Relaxed structures from a DFT study of Ti on Ga's site at the threading mixed (a+c) dislocation in GaN (P63mc)

They can include metastable forms and reference structures, such as a clean host or a free molecule. Learned potentials proposed many of the starting structures, and made any amorphous part.

The defect in the dipole's cell (Ga335N336Ti, charge +1), relaxed in r2SCAN:
672
Lattice="19.2073 -19.3712 2.4399 18.9034 19.3712 -3.2153 0 0 10.3674" pbc="T T T"
N 16.953 11.998 -1.862
N 21.708 9.215 -1.777
N 20.169 11.985 -1.758
N 23.336 11.995 -1.797
N 15.479 14.848 -1.8
N 18.729 14.769 -1.655
N 21.923 14.762 -1.638
Ga 28.037 7.446 -1.515
Ga 13.677 10.165 -1.546
Ga 26.448 10.162 -1.378
N 20.632 17.535 -1.431
N 17.455 17.571 -1.437
Ga 16.892 10.119 -1.273
Ga 15.339 12.947 -1.31
Ga 24.905 7.429 -1.204
Ga 23.296 10.16 -1.183
Ga 24.938 12.915 -1.19
Ga 26.603 4.723 -1.124
Ga 18.543 7.351 -1.139
Ga 21.751 7.39 -1.086
Ga 20.112 10.134 -1.149
Ga 18.575 12.898 -1.126
Ga 21.775 12.907 -1.091
Ga 17.16 15.696 -0.993
Ga 20.327 4.614 -0.91
Ga 23.499 4.651 -0.935
Ga 20.364 15.671 -0.937
Ga 28.551 2.089 -0.778
Ga 25.44 1.918 -0.682
Ga 19.091 18.45 -0.71
Ga 35.365 0.967 -0.618
Ga 32.268 1.216 -0.573
Ga 19.137 1.821 -0.621
Ga 22.292 1.866 -0.626
Ga 30.326 -0.541 -0.439
N 32.547 4.755 -0.408
Ga 21.055 -0.929 -0.292
Ga 24.213 -0.89 -0.314
Ga 27.35 -0.808 -0.315
N 7.082 4.644 -0.281
Ga 12.851 0.536 -0.129
Ga 34.172 3.786 -0.123
N 10.355 4.578 -0.112
N 8.863 7.401 -0.062
Ga 26.21 -3.632 0.03
Ga 9.884 0.841 0.028
Ga 3.576 0.919 0.05
Ga 6.736 0.912 0.037
N 31.311 -4.386 0.144
N 10.523 10.215 0.104
N 12.119 7.328 0.222
Ga 16.791 -3.803 0.313
Ga 29.486 -3.563 0.265
Ga 5.448 3.697 0.262
Ga 8.656 3.665 0.33
N 29.551 4.791 0.256
Ga 28.022 -6.376 0.364
N 13.718 4.409 0.405
N 27.976 7.467 0.424
N 13.721 10.184 0.426
Ga 7.212 6.471 0.454
Ga 11.928 3.575 0.558
Ga 10.428 6.415 0.641
N 15.327 7.286 0.593
N 26.403 10.182 0.566
Ga 31.275 -6.293 0.739
N 12.202 -4.775 0.718
Ga 31.186 4.086 0.716
N 24.886 7.419 0.741
N 16.915 10.125 0.693
N 15.374 12.972 0.658
Ga 15.396 -6.592 0.826
N 26.588 4.691 0.816
N 18.562 7.332 0.824
N 20.112 10.136 0.808
N 23.275 10.168 0.767
N 18.572 12.918 0.834
N 24.893 12.946 0.758
N 10.641 -7.442 0.875
N 17.126 4.504 0.929
Ga 29.601 6.608 0.871
N 21.755 7.375 0.868
Ga 12.08 9.207 0.871
N 21.748 12.929 0.862
N 33.479 -1.65 1.019
N 20.359 4.581 1.05
N 23.518 4.623 1.016
Ga 13.672 6.289 1.02
N 17.135 15.727 0.967
N 20.325 15.704 1.019
Ga 28.015 9.276 1.052
Ga 13.696 12.054 1.081
N 7.55 -7.39 1.229
Ga 13.844 -4.065 1.179
N 28.657 2.014 1.16
Ga 15.275 9.174 1.193
N 19.043 18.492 1.244
Ga 12.274 -6.586 1.326
N 9.225 -4.668 1.26
Ga 33.131 -3.536 1.265
N 35.367 1.026 1.339
N 32.249 1.342 1.343
N 19.169 1.778 1.338
N 22.333 1.833 1.331
N 25.497 1.877 1.275
Ga 26.494 6.539 1.31
Ga 24.874 9.253 1.336
N 16.012 1.634 1.352
Ga 28.181 3.841 1.405
Ga 16.949 6.399 1.406
Ga 18.508 9.2 1.405
Ga 16.934 11.981 1.354
Ga 23.338 11.994 1.436
Ga 15.457 14.797 1.411
Ga 10.69 -9.242 1.49
N 6.16 -4.609 1.49
N 30.297 -0.506 1.474
Ga 20.184 6.451 1.549
Ga 23.364 6.482 1.519
Ga 21.713 9.227 1.453
Ga 20.157 11.977 1.468
N 11.202 -1.987 1.558
N 24.245 -0.923 1.641
N 27.377 -0.846 1.634
Ga 15.603 3.507 1.587
Ga 18.708 14.743 1.566
Ga 21.905 14.746 1.591
N 8.059 -1.851 1.678
N 14.764 -1.369 1.701
N 17.904 -1.062 1.723
N 21.083 -0.968 1.665
Ga 18.806 3.651 1.746
Ga 25.125 3.736 1.686
Ga 9.163 -6.505 1.772
Ga 10.83 -3.824 1.842
N 4.897 -1.833 1.756
Ga 35.15 -0.86 1.755
N 12.834 0.567 1.801
Ga 21.99 3.698 1.772
N 34.142 3.87 1.809
Ga 17.436 17.53 1.788
Ga 20.607 17.511 1.796
N 23.034 -3.712 1.948
Ga 32.116 -0.581 1.917
N 19.874 -3.754 2.02
N 26.241 -3.668 1.991
N 3.599 0.942 2.005
N 6.76 0.939 1.991
N 9.899 0.882 1.98
Ga 27.151 1.038 1.998
N 23.072 -14.723 2.122
Ga 7.767 -3.709 2.128
Ga 17.669 0.826 2.104
Ga 20.803 0.908 2.081
Ga 23.964 0.95 2.053
Ga 30.375 1.512 2.052
Ga 33.873 2.017 2.134
N 19.902 -14.721 2.19
N 21.623 -6.489 2.188
N 24.818 -6.456 2.174
N 29.502 -3.539 2.205
Ga 14.655 0.574 2.248
N 5.472 3.721 2.22
N 21.631 -11.98 2.268
N 24.83 -11.965 2.252
N 23.27 -9.223 2.261
N 26.489 -9.192 2.322
N 28.059 -6.39 2.329
N 16.77 -3.888 2.251
Ga 4.632 -3.692 2.25
N 8.688 3.7 2.293
N 16.783 -14.66 2.381
N 18.473 -11.971 2.427
N 20.092 -9.249 2.356
N 18.471 -6.544 2.369
Ga 19.554 -1.888 2.44
Ga 22.715 -1.841 2.388
Ga 25.877 -1.79 2.387
Ga 29.047 -1.655 2.383
Ga 12.879 -1.401 2.401
Ga 9.707 -1.004 2.381
Ga 6.523 -0.931 2.447
N 7.235 6.491 2.414
Ga 19.622 -18.454 2.527
Ga 16.391 -2.04 2.53
Ga 3.352 -0.924 2.487
N 11.961 3.598 2.516
N 31.06 3.754 2.527
N 16.932 -9.264 2.612
N 10.464 6.434 2.608
Ga 21.482 -15.683 2.723
N 15.327 -11.949 2.74
N 31.343 -6.286 2.716
Ga 21.491 -4.624 2.69
Ga 24.667 -4.583 2.67
Ga 11.565 1.699 2.712
Ga 2.055 1.848 2.733
Ga 8.389 1.818 2.723
Ga 5.219 1.851 2.709
Ga 18.344 -15.675 2.838
Ga 23.238 -7.37 2.844
N 15.338 -6.566 2.765
Ga 27.923 -4.491 2.803
N 29.54 6.541 2.809
N 12.116 9.202 2.843
Ga 20.065 -12.918 2.938
Ga 23.226 -12.906 2.851
Ga 21.698 -10.152 2.936
Ga 24.876 -10.123 2.912
Ga 20.088 -7.411 2.948
Ga 26.443 -7.323 2.903
Ga 18.387 -4.688 2.855
Ga 7.103 4.616 2.941
Ga 32.676 4.683 2.859
Ga 28.085 -10.11 3.039
N 13.783 -9.246 3.002
N 13.727 -3.786 2.997
N 13.733 6.3 2.998
N 27.967 9.244 2.993
Ga 18.552 -10.163 3.113
Ga 29.677 -7.269 3.147
Ga 10.361 4.533 3.1
N 13.716 12.071 3.055
Ga 16.94 -12.885 3.171
N 12.198 -11.902 3.188
Ga 16.966 -7.445 3.228
N 33.119 -3.524 3.219
Ga 8.851 7.383 3.155
N 15.305 9.174 3.165
N 12.212 -6.532 3.265
Ga 15.317 -4.726 3.323
N 28.089 3.749 3.345
N 26.442 6.492 3.254
N 24.848 9.234 3.283
Ga 10.488 10.198 3.315
N 16.953 11.997 3.321
Ga 15.409 -10.149 3.437
N 10.634 -9.211 3.431
Ga 31.374 -4.431 3.383
N 16.975 6.38 3.372
Ga 12.079 7.301 3.432
N 18.521 9.196 3.366
N 21.707 9.215 3.407
N 20.169 11.985 3.426
N 23.336 11.996 3.387
N 15.477 14.848 3.383
N 15.537 3.519 3.524
Ga 29.685 4.757 3.497
N 20.176 6.427 3.506
N 23.333 6.449 3.469
N 18.729 14.768 3.528
N 21.923 14.762 3.546
Ga 13.824 -12.811 3.576
N 25.064 3.682 3.632
Ga 13.756 4.418 3.641
Ga 13.676 10.165 3.637
Ga 13.838 -7.448 3.662
N 9.103 -6.466 3.715
N 35.105 -0.817 3.708
N 18.764 3.619 3.704
N 21.942 3.655 3.726
Ga 28.034 7.455 3.669
N 17.454 17.567 3.747
N 10.735 -3.742 3.778
Ga 15.293 7.291 3.804
Ga 26.446 10.166 3.805
N 20.632 17.534 3.753
Ga 12.263 -10.108 3.859
N 32.083 -0.556 3.854
Ga 16.891 10.119 3.911
Ga 15.339 12.947 3.873
Ga 12.349 -4.73 3.964
N 20.753 0.859 4.035
N 23.908 0.898 4.009
N 27.093 0.986 3.962
N 30.306 1.397 4.001
Ga 18.543 7.351 4.044
Ga 24.904 7.43 3.979
Ga 20.112 10.134 4.035
Ga 23.295 10.161 4.001
Ga 24.937 12.917 3.993
Ga 10.707 -7.417 4.119
N 7.7 -3.661 4.074
N 17.622 0.785 4.054
N 33.858 2.096 4.084
Ga 17.079 4.555 4.142
Ga 26.604 4.726 4.053
Ga 21.751 7.39 4.098
Ga 18.575 12.897 4.058
Ga 21.774 12.907 4.093
N 4.579 -3.653 4.202
Ga 33.466 -1.73 4.237
N 14.618 0.546 4.181
Ga 23.5 4.651 4.248
Ga 17.159 15.694 4.19
Ga 20.363 15.67 4.247
N 22.668 -1.891 4.342
N 25.837 -1.841 4.342
N 28.992 -1.728 4.346
N 12.826 -1.329 4.337
N 9.647 -0.952 4.34
Ga 20.328 4.614 4.273
N 19.506 -1.941 4.394
N 3.298 -0.882 4.441
N 6.464 -0.884 4.403
Ga 28.581 2.111 4.395
N 19.638 -18.422 4.482
Ga 7.574 -7.385 4.469
Ga 9.254 -4.691 4.503
N 16.39 -2.117 4.481
Ga 25.452 1.919 4.496
Ga 19.091 18.449 4.473
N 21.444 -4.663 4.642
N 24.645 -4.614 4.631
Ga 35.357 0.97 4.559
Ga 32.233 1.266 4.583
Ga 15.987 1.71 4.575
Ga 19.139 1.822 4.562
Ga 22.297 1.866 4.556
N 21.497 -15.66 4.676
Ga 6.153 -4.623 4.726
Ga 30.312 -0.471 4.724
N 11.502 1.783 4.67
N 2.003 1.889 4.686
N 5.172 1.892 4.664
N 8.348 1.867 4.679
N 18.345 -15.643 4.786
N 23.235 -12.889 4.806
N 23.221 -7.384 4.799
N 18.314 -4.744 4.8
N 27.922 -4.535 4.773
Ga 11.15 -2.073 4.791
N 32.584 4.788 4.792
N 20.057 -12.901 4.888
N 21.684 -10.15 4.887
N 24.883 -10.118 4.87
N 20.046 -7.43 4.895
N 26.451 -7.335 4.867
Ga 8.028 -1.884 4.905
Ga 14.735 -1.287 4.939
Ga 17.883 -0.999 4.944
Ga 21.057 -0.928 4.892
Ga 24.217 -0.888 4.869
Ga 27.355 -0.802 4.86
N 7.082 4.644 4.903
N 28.11 -10.108 5.005
Ga 4.87 -1.855 4.984
N 16.91 -12.862 5.112
N 18.517 -10.163 5.057
N 29.716 -7.281 5.121
Ga 12.851 0.536 5.055
Ga 34.185 3.789 5.064
N 10.355 4.578 5.072
N 8.863 7.402 5.122
Ga 18.11 -17.506 5.246
N 16.9 -7.474 5.171
Ga 23.009 -3.678 5.175
Ga 26.211 -3.63 5.214
Ga 9.884 0.841 5.212
Ga 3.575 0.919 5.233
Ga 6.736 0.912 5.22
N 15.201 -4.815 5.261
N 31.311 -4.386 5.325
Ga 19.86 -3.713 5.252
N 10.524 10.217 5.287
Ga 19.96 -14.754 5.424
Ga 23.111 -14.749 5.351
N 15.355 -10.165 5.378
Ga 21.623 -6.462 5.42
Ga 24.801 -6.429 5.4
Ga 29.487 -3.546 5.437
Ga 5.449 3.697 5.445
N 29.544 4.809 5.443
N 12.118 7.329 5.406
N 13.758 -12.852 5.517
Ga 21.664 -11.989 5.501
Ga 24.841 -11.974 5.478
Ga 23.277 -9.213 5.49
Ga 26.475 -9.187 5.544
Ga 28.023 -6.372 5.548
Ga 16.792 -3.802 5.497
Ga 8.657 3.665 5.514
Ga 16.864 -14.704 5.62
Ga 20.121 -9.238 5.593
N 13.764 -7.482 5.602
Ga 18.495 -6.513 5.609
N 13.719 4.409 5.589
Ga 7.212 6.472 5.637
N 27.975 7.473 5.61
N 13.721 10.184 5.61
Ga 18.529 -11.986 5.666
Ga 11.928 3.575 5.741
N 12.201 -10.139 5.798
Ga 31.188 4.099 5.831
Ga 10.428 6.415 5.825
N 15.327 7.286 5.777
N 26.403 10.184 5.75
N 15.375 12.97 5.841
Ga 16.984 -9.269 5.853
Ga 31.274 -6.29 5.921
N 12.202 -4.773 5.902
N 24.884 7.421 5.925
N 16.915 10.125 5.877
N 24.893 12.946 5.942
Ga 15.399 -11.975 5.981
Ga 15.397 -6.589 6.01
N 26.58 4.697 5.996
N 18.562 7.332 6.007
N 20.112 10.136 5.992
N 23.274 10.168 5.951
N 18.572 12.918 6.018
N 21.748 12.929 6.046
N 10.641 -7.438 6.058
N 17.126 4.504 6.112
Ga 29.603 6.619 6.055
N 21.755 7.376 6.052
Ga 12.08 9.208 6.054
Ga 13.843 -9.27 6.245
N 33.469 -1.652 6.204
N 20.358 4.581 6.233
N 23.516 4.624 6.199
Ga 13.672 6.29 6.203
Ga 28.014 9.28 6.236
N 17.136 15.726 6.151
N 20.325 15.704 6.203
Ga 13.697 12.053 6.265
Ga 12.271 -11.931 6.429
N 7.549 -7.387 6.412
N 9.225 -4.667 6.443
Ga 13.845 -4.063 6.363
Ga 33.121 -3.543 6.44
N 28.652 2.025 6.363
Ga 15.275 9.174 6.376
N 19.043 18.493 6.427
Ga 12.275 -6.584 6.509
N 35.383 1.017 6.517
N 32.281 1.338 6.536
N 16.012 1.635 6.536
N 19.168 1.778 6.522
N 22.331 1.834 6.514
N 25.491 1.88 6.455
Ga 26.492 6.544 6.493
Ga 24.873 9.255 6.52
Ga 16.935 11.98 6.538
Ga 28.171 3.86 6.585
Ga 16.949 6.399 6.589
Ga 18.508 9.199 6.589
Ga 21.713 9.227 6.637
Ga 23.338 11.994 6.62
Ga 15.461 14.794 6.595
Ga 10.69 -9.238 6.673
N 6.159 -4.608 6.674
N 11.202 -1.986 6.742
N 30.286 -0.421 6.674
Ga 20.184 6.451 6.733
Ga 23.362 6.483 6.703
Ga 20.157 11.977 6.652
N 21.083 -0.967 6.849
N 24.245 -0.922 6.824
N 27.37 -0.836 6.808
Ga 15.603 3.507 6.771
Ga 18.709 14.742 6.75
Ga 21.905 14.746 6.775
N 8.059 -1.85 6.862
N 4.897 -1.833 6.94
N 14.764 -1.369 6.885
N 17.904 -1.061 6.906
Ga 35.15 -0.864 6.936
Ga 18.805 3.651 6.93
Ga 25.121 3.739 6.869
Ga 9.162 -6.503 6.955
Ga 10.83 -3.823 7.026
N 12.834 0.568 6.985
Ga 21.988 3.699 6.955
N 34.144 3.856 6.998
Ga 17.438 17.529 6.971
Ga 20.607 17.511 6.98
N 23.034 -3.711 7.131
Ga 32.116 -0.581 7.094
N 18.055 -17.457 7.199
N 19.875 -3.753 7.204
N 26.242 -3.664 7.175
N 3.601 0.942 7.188
N 6.761 0.94 7.175
N 9.899 0.882 7.163
Ga 23.959 0.951 7.236
Ga 27.129 1.041 7.185
N 23.073 -14.723 7.306
Ga 7.766 -3.708 7.312
Ga 17.669 0.826 7.288
Ga 20.802 0.908 7.265
Ti 30.4 1.587 7.266
Ga 33.907 2.003 7.32
N 19.905 -14.72 7.373
N 24.831 -11.964 7.436
N 23.271 -9.222 7.444
N 21.624 -6.488 7.372
N 24.819 -6.454 7.357
N 16.771 -3.887 7.434
Ga 4.632 -3.692 7.434
N 29.502 -3.511 7.373
Ga 14.655 0.574 7.431
N 5.472 3.721 7.403
N 21.632 -11.979 7.452
N 20.094 -9.248 7.54
N 26.49 -9.189 7.506
N 28.063 -6.381 7.513
N 8.688 3.701 7.476
N 16.79 -14.656 7.564
N 18.476 -11.969 7.61
N 18.473 -6.542 7.552
Ga 19.554 -1.887 7.623
Ga 22.714 -1.841 7.571
Ga 25.876 -1.787 7.571
Ga 29.034 -1.631 7.556
Ga 12.878 -1.401 7.585
Ga 9.707 -1.003 7.564
Ga 6.523 -0.931 7.631
N 31.042 3.662 7.646
N 7.234 6.491 7.598
Ga 19.62 -18.453 7.709
Ga 16.391 -2.04 7.714
Ga 3.352 -0.924 7.671
N 11.961 3.598 7.7
N 16.936 -9.26 7.795
N 10.464 6.434 7.792
Ga 21.483 -15.683 7.906
N 15.335 -11.938 7.924
N 15.339 -6.565 7.948
N 31.344 -6.284 7.9
Ga 21.492 -4.624 7.873
Ga 24.669 -4.581 7.854
Ga 11.566 1.7 7.896
Ga 2.058 1.847 7.916
Ga 8.389 1.818 7.906
Ga 5.219 1.851 7.893
Ga 18.347 -15.675 8.02
Ga 23.227 -12.905 8.035
Ga 23.239 -7.369 8.028
Ga 18.388 -4.687 8.039
Ga 27.931 -4.477 7.982
Ga 32.658 4.645 8.027
N 29.548 6.517 7.993
N 12.116 9.202 8.027
Ga 20.067 -12.917 8.122
Ga 21.699 -10.152 8.12
Ga 24.877 -10.121 8.095
Ga 20.089 -7.411 8.132
Ga 26.446 -7.318 8.086
Ga 7.103 4.616 8.124
Ga 28.085 -10.109 8.223
N 13.785 -9.243 8.186
N 13.727 -3.785 8.181
N 13.733 6.3 8.181
N 27.97 9.236 8.177
N 13.717 12.071 8.238
Ga 18.554 -10.162 8.297
Ga 29.678 -7.267 8.331
Ga 10.361 4.533 8.284
Ga 8.851 7.383 8.338
N 15.305 9.174 8.348
Ga 16.943 -12.882 8.354
N 12.203 -11.897 8.372
Ga 16.968 -7.443 8.413
N 12.213 -6.531 8.449
N 33.125 -3.529 8.4
N 26.443 6.487 8.437
Ga 15.318 -4.725 8.507
N 28.084 3.739 8.528
N 24.849 9.233 8.466
Ga 10.488 10.197 8.499
Ga 15.413 -10.143 8.622
N 10.634 -9.209 8.615
Ga 31.385 -4.434 8.573
N 16.975 6.38 8.555
Ga 12.079 7.301 8.616
N 18.521 9.196 8.55
N 15.537 3.519 8.708
Ga 29.683 4.736 8.689
N 20.176 6.427 8.69
N 23.333 6.449 8.653
Ga 13.834 -12.793 8.767
Ga 13.839 -7.446 8.845
N 25.062 3.681 8.816
Ga 13.756 4.418 8.825
N 9.103 -6.465 8.899
N 35.106 -0.818 8.889
N 18.764 3.619 8.888
N 21.941 3.655 8.909
Ga 12.264 -10.104 9.041
N 10.735 -3.741 8.962
N 32.081 -0.581 9.033
Ga 15.293 7.291 8.988
Ga 12.349 -4.729 9.148
N 27.07 0.976 9.143
N 30.285 1.342 9.139
N 17.621 0.785 9.238
N 20.75 0.858 9.218
N 23.9 0.896 9.192
Ga 10.707 -7.415 9.303
N 7.7 -3.66 9.258
N 33.861 2.083 9.265
Ga 17.079 4.555 9.325
N 4.579 -3.653 9.385
Ga 33.477 -1.745 9.421
N 14.618 0.545 9.364
N 22.666 -1.892 9.526
N 25.833 -1.843 9.527
N 28.969 -1.734 9.508
N 12.825 -1.329 9.521
N 9.647 -0.952 9.524
N 19.505 -1.942 9.578
N 3.298 -0.882 9.625
N 6.464 -0.884 9.587
N 19.643 -18.424 9.665
Ga 7.574 -7.384 9.653
Ga 9.254 -4.691 9.687
N 16.389 -2.118 9.665
N 21.443 -4.665 9.826
N 24.644 -4.616 9.814
Ga 15.986 1.71 9.758
N 5.172 1.892 9.848
N 21.497 -15.66 9.86
Ga 6.153 -4.622 9.909
N 11.502 1.783 9.854
N 2.003 1.889 9.87
N 8.348 1.867 9.863
N 18.344 -15.644 9.97
N 23.234 -12.889 9.99
N 23.22 -7.385 9.983
N 18.312 -4.746 9.984
N 27.923 -4.537 9.955
Ga 11.149 -2.073 9.975
N 20.055 -12.902 10.072
N 21.683 -10.15 10.071
N 24.883 -10.118 10.053
N 20.044 -7.432 10.079
N 26.45 -7.336 10.05
Ga 8.028 -1.883 10.089
Ga 14.735 -1.287 10.123
Ga 17.882 -1 10.128
N 18.515 -10.165 10.241
N 28.11 -10.108 10.188
Ga 4.87 -1.854 10.168
N 16.906 -12.866 10.296
N 29.716 -7.282 10.304
Ga 18.119 -17.508 10.429
N 16.897 -7.479 10.356
N 15.201 -4.818 10.445
Ga 19.859 -3.715 10.436
Ga 23.008 -3.68 10.359
Ga 23.111 -14.749 10.535
Ga 19.959 -14.755 10.608
N 15.35 -10.177 10.564
Ga 21.622 -6.463 10.604
Ga 24.8 -6.43 10.584
N 13.745 -12.88 10.707
Ga 21.663 -11.99 10.685
Ga 24.841 -11.975 10.661
Ga 23.276 -9.214 10.674
Ga 26.475 -9.188 10.728
Ga 16.864 -14.707 10.807
Ga 18.526 -11.988 10.85
Ga 20.119 -9.24 10.776
N 13.763 -7.486 10.786
Ga 18.492 -6.515 10.793
N 12.2 -10.148 10.982
Ga 16.979 -9.275 11.037
Ga 15.391 -11.989 11.167
Ga 13.841 -9.274 11.429
Ga 12.27 -11.939 11.617
N 18.056 -17.458 12.382
